Calculations on CoCp(CO)2 adsorbed on hydroxylated β-Ga2O3(010), with 5.8 terminal OH and 5.8 bridging OH per nm² (intact molecule, surface coverage 0.73 nm^-2) with r2SCAN+rVV10 yield a surface deformation energy of 0.10 eV, a distortion energy of the adsorbate, E_dist,ads of 0.01 eV, an adsorbate-surface interaction energy E_int at the adsorbed geometry of -0.96 eV and a nonlocal correlation contribution to the adsorption energy (dispersion) of -0.51 eV.
With r2SCAN+rVV10, we obtain for HfCp2Me2 adsorbed on bare Ru(0001) (intact molecule, surface coverage 0.99 nm^-2) (remark: partly dissociated, with a bond stretched by over 18%) a surface deformation energy of 0.36 eV, a distortion energy of the adsorbate, E_dist,ads of 7.18 eV, an adsorbate-surface interaction energy E_int at the adsorbed geometry of -10.57 eV and a nonlocal correlation contribution to the adsorption energy (dispersion) of -1.46 eV.